DFT results

Compound; Symmetry; Case; Method; Remark; Result
metal-insulator-metal stack of monoclinic (010) ZrO2 with (001) TiN electrodes and an additional oxygen dose of 5.5 × 10¹⁴ atoms/cm²; -; "O atom (bonded to 1 Al at 1.71 Å and 2 Zr at 1.99 to 2.74 Å; bonded to the added Al; 2.1 Å into the monoclinic ZrO2(010) from the electrode's outer plane) at Al on Ti's site (1.0 Å outside the electrode's outer plane) in a stack"; PBEsol ΔSCF on r2SCAN geometries; "atoms' shifts narrowly missed their lab check; one small model of the interface; atoms move off their sites"; "O 1s core-level shift relative to the same atom in the defect-free structure 0.46 eV; O 1s ΔBE, initial-state part (with defect minus without, same atom) -0.31 eV; O 1s ΔBE, final-state part (with defect minus without, same atom) 0.77 eV"
interstitial H in amorphous In-Y oxide (In:Y = 5:1); -; mean over 5 sites with 3 In around the hydroxyl's O; HSE06; "a learned potential made the glass; not checked against measurements"; lowest single-hop barrier, charge +1, proton hopping to another O 0.57 eV
V_O–N complex near the o-Hf0.5Zr0.5O2(100)/a-Al2O3 interface; -; 0.0 Å into the amorphous Al2O3 from interface 1; TASK; "one site in one model; a metastable level in HSE06; the glass itself may hold the carrier; the same calculation in HSE06 missed its lab check"; CTL (+3/+2) relative to the o-Hf0.5Zr0.5O2 VBM 0.56 eV
Ge(100)-(2×1):H with one H per dimer atom; -; "etch step (*Ge)GeCl3 → *GeCl + GeCl2(g) (GeCl2 leaving; once the site has reacted with 2 HCl), 1.28 nm² cell"; HSE06-D3(BJ)//r2SCAN+rVV10; "not checked against measurements; may include the relief of strain in an etched pit"; reaction energy to the adsorbed final state, before desorption 0.57 eV
reaction Al(N(CH3)2)Cl2* → Al(N(CH3)2)Cl* + Cl* on Al/Cu-terminated θ-CuAl2(101); -; -; harmonic transition-state theory on optB88-vdW//rev-vdW-DF2; the same calculation in rev-vdW-DF2 missed its lab check on barriers; "log10 of the forward rate constant in s⁻¹ at 200 °C 7.7; log10 of the forward rate constant in s⁻¹ at 300 °C 8.6; log10 of the forward rate constant in s⁻¹ at 400 °C 9.2; base-10 logarithm of the per-site reverse rate constant in s⁻¹ at 300 °C and unit coverages 10.6; log10 of the reaction probability per incident gas molecule at 300 °C 0.0"
AlN; -; Al-site Pt (Pt_Al), charge +1, 2 unpaired electrons, no free-carrier scattering, 1e20 defects/cm³, averaged over directions; r2SCAN + T-matrix and Boltzmann transport; "this method missed its lab check on dopants that give free carriers; the defect's scattering is probably a little low; leaves out scattering by the defect's spin or reorientation"; "lattice thermal conductivity κL at 200 K 128 W/mK; lattice thermal conductivity κL at 400 K 90.4 W/mK; lattice thermal conductivity κL at 600 K 68.7 W/mK"
a-InGaZnO (In:Ga:Zn = 3:1:2); -; "O atom (bonded to 1 In, 1 Ga and 1 Zn; 4.00 Å from the defect) at interstitial H (charge -1; as H on metal; nearest metals In at 1.8 Å, Zn at 2.0 Å, Ga at 2.7 Å, In at 2.8 Å and Zn at 2.9 Å)"; r2SCAN; "such values missed their lab check; a learned potential made the glass; usually not the lowest form at this charge; includes a lasting rearrangement of the glass"; "electric quadrupole coupling constant C_Q of the O-17 nucleus 4.08 MHz; quadrupolar asymmetry parameter ηQ 0.49"
ordered Hf0.5Zr0.5O2; Pc, No. 7; Y–W complex (Y_Hf–W_Hf), polar orthorhombic phase, Hf and Zr in alternate (001) planes, charge -1, spin 1, about C1 symmetry, nucleus: Y with 7 O at 2.16 to 2.35 Å, part of the defect, 3.51 Å from the atom with the most spin; HSE06; "hardly checked against measurements for such a metal; the isotropic part lacks core polarization"; "⁸⁹Y HFC principal value (smallest in magnitude) -1.70 MHz; yttrium-89 principal hyperfine coupling of intermediate magnitude -1.86 MHz; largest-magnitude principal value of the ⁸⁹Y hyperfine tensor -2.31 MHz"
the aqueous oxidation of the Si-H bond of Si-H on the dimer of a nine-atom cage cut from Si(100) and capped with H (a cluster model of silicon) by H2O2 with NH3; -; 3 further explicit waters, etchant at 1 mol/L, its parts already together, multistep oxidation; ωB97M-V/SMD//B3LYP-D4; this method missed its lab check; "ΔGRC relative to isolated reactants (T = 25 °C) 26.9 kJ mol⁻¹; G_rel of the 1st TS (forming Si–O bond, 25 °C, zero at separated reactants) 65.7 kJ mol⁻¹; Gibbs free energy of the intermediate (adduct) relative to the separated reactants at 25 °C 53.2 kJ mol⁻¹; free energy of the product complex with respect to the isolated reactants at 25 °C -377.8 kJ mol⁻¹"
an O vacancy near the interface of orthorhombic HfO2(100) on amorphous SiO2; -; 5.0 Å into the amorphous SiO2 from interface 1, total charge 0, reaction: Si-Si + H2 → Si-H + H-Si; r2SCAN; "one path at one site in one model; may include a change elsewhere in the stack; not checked against measurements"; "ETS − EIS 2.01 eV; activation energy for the reverse reaction, Ea,r 2.83 eV; reaction energy, ΔE -0.82 eV"
gaseous Mn(NH2)(CO)3; -; name: amidotricarbonylmanganese; PBE0-D3(BJ)//ωB97X-D3(BJ); "not checked against measurements; the double hybrid and the other functionals disagree"; "adiabatic EA 1.70 eV; anion vertical electron detachment energy (VEDE) 2.05 eV"
2H-MoTe2 (P63/mmc) with F on 6.25% of the Te sites (1.6×10²¹ cm⁻³); -; bulk layered crystal, periodic array of neutral dopants, at the undoped r2SCAN+rVV10 lattice, site symmetry 3m, no spin-orbit coupling; r2SCAN on r2SCAN+rVV10 geometries; "not checked against measurements; another form is close in energy, and other methods may prefer it"; theoretical shift in bandgap energy from the undoped to the doped crystal (host-like band edges) 0.300 eV
hydroxylated (001) face of monoclinic-phase ZrO2 with bridge-bonded OH at an areal density of 7.5 nm⁻²; -; "band of the skeletal bend at Zr bonded to six O (mixed with the skeletal bend at Zr bonded to seven O; symmetric Hf-O stretch of O bonded to Hf and two Zr; one mode per cell) at the reacting site after the step O-H* + HfCl4 → O-HfCl3* + HCl, 1.1 nm² cell"; rev-vdW-DF2; "not checked against measurements; the product may have lower forms"; out-of-plane IR intensity per cell 98 km/mol
ScF3(100) at its sixfold site; -; reaction Sc* + 3 F* + TMEDA(g) → Sc vacancy + ScF3(TMEDA)(g) (TMEDA = tetramethylethylenediamine) at a top Sc atom (originally bonded to 6 F), 1.62 nm² cell; HSE06-D3(BJ)//r2SCAN+rVV10; "not checked against measurements; includes a rearrangement of the surface; the vacancy's form may be peculiar to r2SCAN+rVV10"; energy change of the overall reaction per etched atom 2.82 eV
reaction Rh(Me-amd)(CO)2* → Rh(Me-amd)(CO)* + CO* on Rh(111) precovered with 10.2 Si per nm²; -; 1.57 nm² cell, Me-amd: N,N'-dimethylacetamidinate; harmonic transition-state theory on RPBE//rev-vdW-DF2; "the barrier may be too high, as the path starts above the reactants' lowest state; may be too fast, as any rise to the separated fragments isn't counted"; log10 of the reaction probability per incident gas molecule at 300 °C -0.2
HfO2-on-germanium system with (001) substrate orientation; -; "O atom (bonded to 1 Ge at 1.77 Å and 2 Hf at 2.24 to 2.40 Å; 3.7 Å from the defect's centre; 0.8 Å into the amorphous HfO2 from the interface) at a Ge dangling bond (backed by three Ge) with added F (charge 0; at the interface) in a stack"; HSE06 ΔSCF; "atoms' shifts narrowly missed their lab check; one small model of the interface"; O 1s chemical shift from the average binding energy in the bulk-like region of the amorphous HfO2 in the absence of the defect 0.73 eV
bare Cu(111) surface; -; "C atom (bonded to 3 H and C; one of 4 alike) of intact adsorbed SiH2(NEt2)2, coverage 0.67 per nm²"; PBEsol ΔSCF on r2SCAN+rVV10 geometries; "its lab check passed, but had no case like this; the hole is probably overscreened in this small cell; a charge-transfer final state, so the main line may lie higher"; BE(C 1s) relative to the Fermi edge with single-line experimental calibration 285.35 eV
InP; -; O–Mg complex (O_P–Mg_In), charge 0, C3v symmetry, local vibrational mode: the highest of 4, shared by the defect's Mg and O; PBEsol at r2SCAN's lattice; may lie within the host's longitudinal optical band; harmonic wavenumber for a supercell of 64 lattice sites with single-k-point sampling 355 cm-1
isolated Rh adatom at the B-type step (triangular microfacet) on Al(111); -; -; transition-state theory on PBEsol with r2SCAN+rVV10's prefactor; "the same calculation in r2SCAN+rVV10 missed its lab check on barriers; the adatom is metastable, as it's lower once it enters or rearranges the surface"; "rate constant k(25 °C) per path for descent of the step by hopping 9600 s⁻¹; rate constant k(100 °C) per path for descent of the step by hopping 490000 s⁻¹; rate constant k(250 °C) per path for descent of the step by hopping 4.3e+07 s⁻¹; rate constant k(400 °C) per path for descent of the step by hopping 5.1e+08 s⁻¹"
Ni3Si; Pm-3m; Ti on Si's site, rich limits set by the pure elements or spontaneous vacancies, ignoring other compounds; PBEsol on r2SCAN geometries; not checked against measurements; "dissolution energy of Ti from bulk Ti (Ni-rich) -1.82 eV; dissolution energy of Ti from bulk Ti (Si-rich) 0.30 eV"
clean (2 × 1) Si(001) surface; -; band of the antisymmetric N-H stretch of NH2 bonded to Ge (one mode per cell) at the reacting site after the step NH3(g) → NH2* + H* (at neighbouring atoms of two dimers in one row (bare Ge and bare Ge)), 2.4 nm² cell; r2SCAN+rVV10; the product may have lower forms; "ω_harm 3549 cm-1; Morse estimate of the anharmonic vibrational wave number 3389 cm-1; harmonic frequency with H replaced by D 2615 cm-1"
single Au adatom on the Ag(110) surface; -; -; r2SCAN+rVV10; -; energy change on swapping places with a surface atom -0.058 eV
a-InGaZnO (In:Ga:Zn = 3:2:1); -; In atom (bonded to 5 O at 2.05 to 2.24 Å), defect-free, quenched sample 4; r2SCAN; "such values missed their lab check, which had only other elements; a learned potential made the glass"; "¹¹⁵In quadrupole coupling C_Q (eQV_zz/h) 277 MHz; quadrupolar asymmetry parameter ηQ 0.34"
one-monolayer-thick NbOI2 nanosheet adopting the NbOI2 structure type; -; at -1% biaxial strain, in a form with no polar shift, on the polar form's lattice; r2SCAN; not checked against measurements; total energy with respect to the polar structure 9.98 meV per 8-atom cell